At the PBEsol level, ordered Ba$_{0.5}$Ca$_{0.5}$As (space group P-6m2) shows a C$_{44}$ of 28.62 GPa, a VRH Poisson's ratio of 0.264, a polycrystalline longitudinal sound velocity of 4.098 km/s, a transverse wave speed c$_{T}$ in a polycrystalline solid of 2.321 km/s and a Debye temperature from elastic constants of 246.2 K.
According to HSEsol, the (11-20) face of Cl6 Ir1 Na1 Rb2 (space group P-3m1) (d$_{slab}$ = 10.5 Å) has an electron affinity of 3.1 eV.